First-principles data

According to HSE06, the (110) surface of CdSiP2 (I-42d) (18.0 Å film) has a theoretical minimum direct energy gap of 1.896 eV. As measured, bulk CdSiP2 (I-42d) has a smallest direct gap of 2.65 eV (298 K).

According to HSE06, the (010) surface of Sr2YTaO6 (P21/c) (8.8 Å film) has an EA of 1.65 eV.